Dissolved Ti in Ni2Si (Pnma) (rich limits set by the pure elements or spontaneous vacancies, ignoring other compounds) was studied in r2SCAN meta-GGA (remark: not checked against measurements; this route is in doubt), where its Ni-rich equilibrium activation enthalpy of interstitial diffusion, with its most stable site as the zero of energy equals 5.41 eV and its Si-rich equilibrium activation enthalpy of interstitial diffusion, with its most stable site as the zero of energy equals 4.87 eV.
Within optB86b-vdW on r2SCAN geometries, Ag in solid solution in trimolybdenum silicide (Mo<sub>3</sub>Si) (Pm-3n, No. 223) (Δμ<sub>i</sub> ≤ 0 and vacancy E<sub>f</sub> ≥ 0 as the only bounds on the rich limits, no limits from other compounds) (remark: not checked against measurements) is found to have a Mo-rich equilibrium activation enthalpy of interstitial diffusion, with its most stable site as the zero of energy of 7.50 eV and a Si-rich equilibrium activation enthalpy of interstitial diffusion, with its most stable site as the zero of energy of 6.27 eV.
Be in solid solution in tantalum metal (Ta) (P4<sub>2</sub>/mnm, No. 136) was studied in RPBE on r2SCAN geometries (remark: the same calculation in r2SCAN missed its lab check), where its Q<sub>int</sub> (equilibrium, from the most stable site) equals 1.76 eV.
Within PBEsol on r2SCAN geometries, Be in solid solution in zirconium boride (ZrB<sub>2</sub>) (P6/mmm, No. 191) (Δμ<sub>i</sub> ≤ 0 and vacancy E<sub>f</sub> ≥ 0 as the only bounds on the rich limits, no limits from other compounds) (remark: not checked against measurements; may not be converged with the cell's size; this route is in doubt) is found to have a Zr-rich equilibrium activation enthalpy of interstitial diffusion, with its most stable site as the zero of energy of 7.69 eV and a B-rich equilibrium activation enthalpy of interstitial diffusion, with its most stable site as the zero of energy of 6.07 eV.
Dissolved Au in IrSi (Pnma) (rich limits set by the pure elements or spontaneous vacancies, ignoring other compounds) was studied in optB86b-vdW on r2SCAN geometries (remark: not checked against measurements), where its Ir-rich equilibrium activation enthalpy of interstitial diffusion, with its most stable site as the zero of energy equals 3.00 eV and its Si-rich equilibrium activation enthalpy of interstitial diffusion, with its most stable site as the zero of energy equals 4.30 eV.
Li in solid solution in iridium dioxide (IrO<sub>2</sub>) (P4<sub>2</sub>/mnm, No. 136) (Δμ<sub>i</sub> ≤ 0 and vacancy E<sub>f</sub> ≥ 0 as the only bounds on the rich limits, no limits from other compounds) was studied in optB86b-vdW on r2SCAN geometries (remark: not checked against measurements), where its Ir-rich equilibrium activation enthalpy of interstitial diffusion, with its most stable site as the zero of energy equals 0.58 eV and its O-rich equilibrium activation enthalpy of interstitial diffusion, with its most stable site as the zero of energy equals 3.42 eV.
Cr in solid solution in trinickel silicide (Ni<sub>3</sub>Si) (Pm-3m, No. 221) (Δμ<sub>i</sub> ≤ 0 and vacancy E<sub>f</sub> ≥ 0 as the only bounds on the rich limits, no limits from other compounds) was studied in optB86b-vdW on r2SCAN geometries (remark: not checked against measurements), where its Ni-rich equilibrium activation enthalpy of interstitial diffusion, with its most stable site as the zero of energy equals 4.39 eV and its Si-rich equilibrium activation enthalpy of interstitial diffusion, with its most stable site as the zero of energy equals 4.37 eV.
Dissolved Ta in Nb4N3 (I4/mmm) (rich limits set by the pure elements or spontaneous vacancies, ignoring other compounds) was studied in PBEsol on r2SCAN geometries (remark: not checked against measurements), where its Nb-rich equilibrium activation enthalpy of interstitial diffusion, with its most stable site as the zero of energy equals 8.59 eV and its N-rich equilibrium activation enthalpy of interstitial diffusion, with its most stable site as the zero of energy equals 10.62 eV.